Calculated properties

We ran r2SCAN meta-GGA on monoclinic Cs<sub>2</sub>Ca<sub>2</sub>HfNb<sub>2</sub>O<sub>10</sub> in P2<sub>1</sub>/c, monoclinic and found that its volume is 15 Å³/atom.
When PdPtSe2 in P42/m is calculated with r²SCAN+rVV10, the modulus of rigidity (G) is 31 GPa and the elastic modulus is 86 GPa.